CaLa₂HfO₆ [R3, rhombohedral]
functional: DFT-PBEsol
conduction-band effective mass: 0.78 m_0